Calculated properties

r²SCAN predicts that NbTaK2O6 (Cm, monoclinic) (remark: doubtful) has a hole mass (harmonic mean over directions) of 1.548 m_e.